Simulation summary

When Bi substituting for Ge in α-quartz GeO2 in P3221 (11.1% Bi) is calculated with GGA-PBEsol, the total spin moment ms of the cell is 1 μB and the maximum site-projected spin moment is 0.188 μB.
When neutral v_Cs in vacancy-ordered double perovskite Cs2PtCl6 (36 atoms/cell) is calculated with r²SCAN (remark: doubtful: the moment doesn't fit the electron count, so bands are partly filled on this k-mesh), the total spin moment ms of the cell is 0.866 μB and the maximum site-projected spin moment is 0.076 μB.
When Cl_Te (next to 6 Ge) in ScGe2SbTe5 in #156 (x_Cl = 5%) is calculated with HSE (remark: doubtful), the total spin moment ms of the cell is 0.494 μB and the maximum site-projected spin moment is 0.037 μB.
When S substituting for Br in KBr in R-3m (under -2.4% of biaxial strain in the (111) plane, 1 in 16) is calculated with GGA-PBE, the total spin moment ms of the cell is 1 μB and the maximum site-projected spin moment is 0.434 μB.
We ran GGA-PBE on N_O (site 1 of 2) in TiSiO4 in #5 (+0.5% biaxial strain in the (110) plane (cubic {100}), 6.25% N substitution) and found that its total spin moment ms of the cell is 1 μB and its maximum site-projected spin moment is 0.528 μB.
We ran DFT-LDA on N_S (next to 3 Sn) in ZrSnS2Se2 in #156 (site fraction 1/8) (remark: doubtful) and found that its total spin moment ms of the cell is 0.000 μB and its maximum site-projected spin moment is 0.000 μB.
When C_N (next to 1 Ge and 2 Si) in GeSi5N8 in #82 (site fraction 1/16) is calculated with GGA-PBE, the total spin moment ms of the cell is 1 μB and the maximum site-projected spin moment is 0.229 μB.
When I_Se in In2SeS in #187 (site fraction 1/8) is calculated with DFT-LDA (remark: doubtful: the moment doesn't fit the electron count, so bands are partly filled on this k-mesh), the total spin moment ms of the cell is 0.556 μB and the maximum site-projected spin moment is 0.081 μB.